Computed values

ZnInGaSe4 in I-4, no. 82 was studied in r2SCAN+D4, where its static permittivity equals 10.2.
Bi2S3 in P-421c was studied in r2SCAN, where its mean electronic relative permittivity equals 9.053 and its long-wavelength refractive index (mean over directions) equals 3.009. Measurements on Bi2S3 (orthorhombic, Pnma) find an electronic permittivity of 10.9.
TiZrMoIr in F-43m, no. 216 was studied in PBEsol, where its density of states within about 0.2 eV of the Fermi level equals 0.833 states/eV per atom, its mean Fermi velocity equals 3.650 10⁵ m/s, its shear modulus (Hill average) equals 86.39 GPa, its Young's modulus (Hill average) equals 227.4 GPa, its elastic constant C11 equals 354.2 GPa and its elastic constant C12 equals 132.1 GPa.
Within HSE06, YNbO4 in F-43m, no. 216 (remark: without LO-TO splitting) is found to have a top optical phonon of 979 cm-1. Experiment gives YNbO4 (M fergusonite (monoclinic), C2/c) a highest zone-centre phonon of 815 cm⁻¹ (powder, Raman-active modes only, Raman spectroscopy).
Within r2SCAN, Lu2RuNi3 in R-3m, no. 166 is found to have a density of 11.57 g/cm³, a mean distance to the nearest neighbour of 2.636 Å, a lattice constant a of 4.958 Å, a lattice constant c of 12.68 Å and a mean distance from the Ru site to its 6 nearest neighbours of 2.552 Å.
Within r2SCAN, VRuGe in P-6m2 (on the lattice of NbRuGe) (remark: without LO-TO splitting) is found to have a top optical phonon of 248 cm-1.
Within PBEsol, AgScGeO4 in I-4 is found to have a mean electron mass of 0.55 m_e.
Within r2SCAN, MgMoO4 in Cmcm, no. 63 (remark: without LO-TO splitting) is found to have a top optical phonon of 966 cm-1.